Calculations on a free-standing 1.33 nm diameter [111] nanowire of IrAl in Pm-3m (54 atoms per repeat, as Al27Ir27, 300 K, current along the wire) with PBEsol on rescaled r2SCAN geometries (remark: not checked against measurements; functionals differ widely on its moments; its moments gain little, and may vanish with more k-points; the k-mesh may miscount a channel) yield a G_ball (ΔE_F = -0.2 eV) of 7.09 G₀, a G_ball (ΔE_F = -0.1 eV) of 6.71 G₀, a G_ball (ΔE_F = +0.1 eV) of 5.65 G₀ and a G_ball (ΔE_F = +0.2 eV) of 5.24 G₀.
With LC-ωPBE-D3(BJ)/SMD//B3LYP-D4, we obtain for H3PO4-mediated Ge–Si bond hydrolysis in GeH2(SiH3)–SiH3 (SiGe cluster model) in water (adduct-free direct pathway, 1 M etchant, 3 added explicit waters) (remark: this method missed its lab check) a ΔG_RC relative to isolated reactants (T = 25 °C) of 28.3 kJ/mol, a free-energy barrier from the separated reactants for Ge–O bond formation and Ge–Si bond cleavage with hydrogen transfer at 25 °C of 210.8 kJ/mol and a Gibbs energy ΔG of the post-reactive complex relative to the reactants at infinite separation (25 °C) of 33.3 kJ/mol.
Calculations on the C_Al–N_O center in alpha-aluminum(III) oxide in R-3c (charge +1, spin 1/2, about C1 symmetry, nucleus: Al with 5 O at 1.76 to 2.06 Å and 1 N at 2.13 Å, 2.13 Å from the atom with the most spin) with r2SCAN on HSE06 geometries (remark: this charge is never the stable one; the isotropic part lacks core polarization) yield an isotropic component of the aluminum-27 hyperfine interaction of -10.1 MHz and a ²⁷Al dipolar hyperfine coupling b (A_∥ = a_iso + 2b) of 0.50 MHz.
With RPBE ΔSCF on r2SCAN+rVV10 geometries, we obtain for a Cl atom (bonded to 3 Ru of the surface; one of 3 alike) of reacted GeCl4 (split into ClGe (on Ru) and 3 × Cl (on Ru)) on bare Ru(0001) (coverage 0.99 per nm²) (remark: not checked against measurements; other products may be lower) a Cl 2p3/2 binding energy shift relative to Cl bonded to Ge in gas-phase GeCl4 (work function of the adsorbate-free surface added) of -2.68 eV.
With r²SCAN, we obtain for interstitial Al in diamond cubic Si in Fd-3m (charge +1) a direction-independent on-site spring constant k of aluminum of 8.2 eV/Å².
Calculations on a lone Li atom on free-standing graphene with a single C vacancy, strained by +6% biaxially with r2SCAN+rVV10 (remark: this method missed its lab check) yield an E_ads at the most favorable site, referenced to the isolated atom, positive for binding of 3.34 eV, an energy at the penetration transition state, referenced to the free atom of -2.19 eV, a most favorable site energy measured from bulk lithium of -1.72 eV, an energy at the through-sheet saddle point with respect to bulk lithium of -0.57 eV, an energy of the lowest-energy site referenced to the adatom on the pristine sheet of -1.41 eV and a transition-state energy of through-layer migration, adatom on the pristine layer as reference of -0.26 eV.
With r2SCAN+rVV10, we obtain for the etch step *MoCl2 + *Cl → MoCl3(g) (the Mo is an adatom, and takes Cl from the terrace) on Mo(110) with its terrace covered by 3.6 Cl per nm² (cell area 1.12 nm²) (remark: not checked against measurements; other bonds change too; the open-shell product is less sure) a ΔE_rxn including desorption of the products of 6.09 eV, an energy of the desorbed gaseous product relative to its adsorbed state of 5.00 eV and a negative of the adsorption energy of the gaseous product in its most stable adsorbed form found of 5.17 eV.
Calculations on wurtzite-type AlN with boron substituted on 4.17% and lanthanum on 4.17% of the cation sites (zero stress, one Al44B2La2N48 special quasirandom structure (SQS)) with PBEsol (remark: the same calculation in r2SCAN+rVV10 missed its lab check) yield an ε_∞ perpendicular to c of 4.90 and an electronic contribution-only relative permittivity ε_∞,33, 3 ∥ c of 5.06.
Calculations on a Ga atom (bonded to 4 O at 1.78 to 1.93 Å) in InGaZnO4 (amorphous, low density, 5.24 g/cm³) (pristine, quenched model 8) with LAK on r2SCAN geometries (remark: such values missed their lab check; a learned potential made the glass) yield a C_Q(⁷¹Ga) of -31.5 MHz.
With scalar-relativistic ωB97M-V, we obtain for an isolated pair of neutral Si and Ta atoms (lowest electronic state found, classical scattering by the repulsive part of the potential, by centre-of-mass energy) (remark: not checked against measurements) a momentum-transfer cross section at 100 eV of 3.93 Å², a momentum-transfer cross section at 300 eV of 2.41 Å², a momentum-transfer cross section at 1000 eV of 1.24 Å² and a momentum-transfer cross section at 3000 eV of 0.631 Å².
With r2SCAN+rVV10 with HSE06 band edges, we obtain for the point defect S_Se in 2H-tungsten(IV) selenide an only thermodynamically stable charge state of 0.00 e.
With rev-vdW-DF2 on r2SCAN+rVV10 geometries, we obtain for In single atom on free-standing 1L 1T-PtSe2 with one V_Pt (remark: the same calculation in r2SCAN+rVV10 missed its lab check; a much deeper state that heals the lattice may be missing; a lower state that displaces an atom of the sheet isn't counted) an E_ads at the most favorable site, referenced to the isolated atom, positive for binding of 2.61 eV and an energy of the lowest-energy site referenced to the adatom on the pristine sheet of -0.94 eV.